First-principles data

C30H24F8N4O8 in P-1 | r²SCAN+rVV10 | mean Bader charge (C) 0.55 e | mean Bader charge (H) 0.17 e | mean Bader charge (O) -1.24 e | mean Bader charge (N) -1.32 e | mean Bader charge (F) -0.68 e
NiO24P6V3 in P1 | r²SCAN+U | mean Bader charge (Ni) 1.65 e | mean Bader charge (V) 2.51 e | mean Bader charge (P) 3.90 e | mean Bader charge (O) -1.36 e
copper cadmium chloride CuCd3Cl8 in C2/m | r²SCAN+U+rVV10 | mean Bader charge (Cu) 1.05 e | mean Bader charge (Cd) 1.21 e | mean Bader charge (Cl) -0.59 e
intermetallic ZrRu3Ga2 in P4/mmm | r²SCAN | mean Bader charge (Zr) 1.57 e | mean Bader charge (Ru) -0.82 e | mean Bader charge (Ga) 0.45 e
AgGe3Te4 in Pm | r²SCAN+rVV10 | mean Bader charge (Ag) 0.19 e | mean Bader charge (Ge) 0.40 e | mean Bader charge (Te) -0.35 e
intermetallic Ti4RuZn3 in P4/mmm | r²SCAN | mean Bader charge (Ti) 1.20 e | mean Bader charge (Ru) -1.65 e | mean Bader charge (Zn) -1.06 e
potassium mercury nickel fluoride K3HgNi2F9 in P-3m1 | r²SCAN+U | mean Bader charge (K) 0.90 e | mean Bader charge (Hg) 1.32 e | mean Bader charge (Ni) 1.49 e | mean Bader charge (F) -0.78 e
lanthanum neodymium zirconium oxide LaNdZr2O7 in Imma | r²SCAN | mean Bader charge (La) 2.17 e | mean Bader charge (Nd) 2.24 e | mean Bader charge (Zr) 2.69 e | mean Bader charge (O) -1.40 e